A surface Ta atom (bonded to 10 Ta, and to Al of the adsorbate; level with the adsorbate-free surface's top heavy atom) beside reacted AlMe3 (split into C2H5Al (on Ta), H (on Ta) and CH3 (on Ta)) on adsorbate-free Ta(110) (adsorbate coverage of 0.81 per nm²) was studied in PBEsol ΔSCF on r2SCAN+rVV10 geometries (remark: its lab check passed, but had no case like this; other products may be lower), where its binding energy of the Ta 4f7/2 photoemission line (zero at the Fermi level, calibrated using one measured line) equals 21.67 eV and its Ta 4f7/2 binding energy shift relative to the substrate peak equals 0.10 eV.